With r²SCAN, we obtain for kappa-Zr9Mo4S a L* value of 81, an a* of 0.00, a yellowness (b*) of 2 and a C*_ab of 2.

With r2SCAN+rVV10, we obtain for tetragonal KAg2SbS4 (space group I-42m) an average Bader charge of K of 0.83 e, an average Bader charge of Ag of 0.44 e, an average Bader charge of Sb of 1.64 e and an average Bader charge of S of -0.84 e.

With r²SCAN, we obtain for CaTi2O5 (space group Pmmn) a stiffness coefficient c44 of 29.8 GPa, a stiffness coefficient c55 of 48.0 GPa and a stiffness coefficient c66 of 98.7 GPa.

Calculations on rhombohedral Mg2Pt3Sn2 (space group R3m) with r²SCAN yield an optical reflectivity R at 450 nm of 39 %, an optical reflectivity R at 550 nm of 54 %, an optical reflectivity R at 633 nm of 61 % and an optical reflectivity R at 650 nm of 62 %.

Calculations on Rb2SbO(OH)5 (space group P-1) with HSE06 yield a calculated min. direct gap of 4.99 eV, a calculated fundamental gap including spin–orbit effects of 4.98 eV and a calculated lowest direct energy gap with spin–orbit effects of 4.99 eV.

Calculations on monoclinic CoO2 (space group C2/m) with r2SCAN+U yield an average Bader charge of Co of 1.67 e and an average Bader charge of O of -0.84 e.

With r²SCAN, we obtain for rhombohedral Hf2SnN (space group R3m) a bulk resistivity times mean free path along the axis where the product is largest of 33.3 ×10⁻¹⁶ Ω m².

Calculations on Ta5Rh (space group C2/m) with r²SCAN yield a stiffness coefficient c11 of 339 GPa, a stiffness coefficient c12 of 168 GPa, a stiffness coefficient c13 of 156 GPa, a stiffness coefficient c22 of 324 GPa, a stiffness coefficient c23 of 172 GPa and a stiffness coefficient c33 of 347 GPa.